{"compound": "beta-silicon nitride", "system": "Ti–C complex (Ti_Si–C_Si), spin magnetic moments of 1 and 0 μB in charge states -1 and -2, respectively, metastable in charge state -1", "method": "DFT-r2SCAN", "remark": "the spin is unsure; such barriers missed their lab check, and real ones can be far lower", "classical capture barrier from the configuration-coordinate curves (electron capture at charge -1) [eV]": 0.27, "Marcus capture barrier (electron capture at charge -1) [eV]": 0.14, "Marcus capture barrier (hole capture at charge -2) [eV]": 0.42}
{"compound": "diamond cubic silicon", "system": "Cl–C complex (Cl_i–C_Si), spin magnetic moments of 1 and 0 μB in charge states 0 and -1, respectively, metastable in charge state 0", "method": "DFT-r2SCAN", "remark": "it has rearranged away from the named sites; such barriers missed their lab check, and real ones can be far lower", "classical capture barrier from the configuration-coordinate curves (electron capture at charge 0) [eV]": 0.04, "Marcus capture barrier (electron capture at charge 0) [eV]": 0.04, "Marcus capture barrier (hole capture at charge -1) [eV]": 0.42}
{"compound": "beta-gallium oxide", "system": "O-site P, O site with Ga coordination number 3 and average bond distance 1.91 Å, supercell moment 1 μB for charge +2, 0 μB for charge +1, metastable atomic arrangement for charge +1", "method": "DD-r2SCAN", "remark": "one charge is never the lowest (negative U); such barriers missed their lab check, and real ones can be far lower", "classical capture barrier from the configuration-coordinate curves (electron capture at charge +2) [eV]": 0.44, "Marcus capture barrier (electron capture at charge +2) [eV]": 0.39}
{"compound": "wurtzite aluminum nitride", "system": "interstitial N, N↑ − N↓ equivalent to 1 μB at q = -2 and 0 μB at q = -3", "method": "DFT-r2SCAN", "remark": "one charge is never the lowest (negative U); such barriers missed their lab check, and real ones can be far lower", "classical capture barrier from the configuration-coordinate curves (electron capture at charge -2) [eV]": 0.03, "Marcus capture barrier (electron capture at charge -2) [eV]": 0.02, "Marcus capture barrier (hole capture at charge -3) [eV]": 0.81}
{"compound": "monoclinic HfO2", "space_group": "P21/c", "system": "interstitial W, net spin 0 μB at charge +6 and 1 μB at charge +5", "method": "HISS", "remark": "an unsure charge correction; the host also self-traps holes; such barriers missed their lab check, and real ones can be far lower", "classical capture barrier from the configuration-coordinate curves (hole capture at charge +5) [eV]": 0.02, "Marcus capture barrier (hole capture at charge +5) [eV]": 0.02}
{"compound": "wurtzite gallium nitride", "system": "vacancy–In complex (Va_Ga–In_Ga), N↑ − N↓ equivalent to 1 μB at q = -2 and 0 μB at q = -3", "method": "HISS", "remark": "such barriers missed their lab check, and real ones can be far lower", "classical capture barrier from the configuration-coordinate curves (electron capture at charge -2) [eV]": 0.16, "Marcus capture barrier (electron capture at charge -2) [eV]": 0.18, "Marcus capture barrier (hole capture at charge -3) [eV]": 1.47}
{"compound": "monoclinic zirconia", "space_group": "P21/c", "system": "Zr-site Cu, N↑ − N↓ equivalent to 0 μB at q = -1 and 1 μB at q = -2", "method": "DFT-r2SCAN", "remark": "the spin is unsure; such barriers missed their lab check, and real ones can be far lower", "classical capture barrier from the configuration-coordinate curves (electron capture at charge -1) [eV]": 1.03, "Marcus capture barrier (electron capture at charge -1) [eV]": 1.10}
{"compound": "hexagonal germanium dioxide", "system": "Ge-site Al, spin magnetic moments of 2 and 1 μB in charge states +1 and 0, respectively, metastable in charge state 0", "method": "HISS", "remark": "the carrier changes its orbital on the way; from an extrapolated curve; such barriers missed their lab check, and real ones can be far lower", "classical capture barrier from the configuration-coordinate curves (electron capture at charge +1) [eV]": 1.91, "classical capture barrier from the configuration-coordinate curves (hole capture at charge 0) [eV]": 0.01}